Formula  Space group  System  Method  Result
Al₃As₂B₃N₄  P3m1, trigonal  ε_biax = -1.5% in the (0001) plane, all other strains zero  rSCAN  density of states within about 0.4 eV of the Fermi energy 0.093 states/eV per atom
As₂Ga₃P  C2/c, monoclinic  -  DFT-LDA  density of states within about 0.4 eV of the Fermi energy 0.470 states/eV per atom
CNbZr  P3̄m1, trigonal  -  AM05  density of states within about 0.4 eV of the Fermi energy 0.748 states/eV per atom
Zr5Ti3Co2Ag6  I4mm  at 2.5 GPa  DFT (PBEsol)  density of states within about 0.4 eV of the Fermi energy 1.067 states/eV per atom; spin polarization near the Fermi level 3.08 %; largest single-site spin moment (m_max) 0.576 μ_B
SiZr₃  Pm3̄m, cubic  -  r2SCAN meta-GGA  density of states within about 0.4 eV of the Fermi energy 0.996 states/eV per atom
In4HgTe3  P2/c  -  DFT-LDA  density of states within about 0.4 eV of the Fermi energy 0.368 states/eV per atom
AlCoCu₉Ni  P3m1, trigonal  -  r2SCAN meta-GGA  density of states within about 0.4 eV of the Fermi energy 0.391 states/eV per atom; spin polarization near the Fermi level -10.58 %; largest single-site spin moment (m_max) 1.888 μ_B
BiSbU  P4/nmm, tetragonal  -  HSE06 hybrid DFT  density of states within about 0.4 eV of the Fermi energy 0.340 states/eV per atom; largest single-site spin moment (m_max) 2.084 μ_B